Calculations on manganese chromium selenide (MnCr2Se4) (C2/m, no. 12) with HSE yield a computed energy gap of 0.77 eV. Calculations on YSeCl (Pmmn, no. 59) with DD-r2SCANH with spin-orbit coupling yield a computed energy gap of 3.94 eV. With GGA-PBEsol, we obtain for lanthanum lutetium fluoride (La5LuF18) (P1, no. 1) a computed energy gap of 6.33 eV. With r²SCAN, we obtain for Li5TiB4 (R-3m) a computed energy gap of 0.00 eV.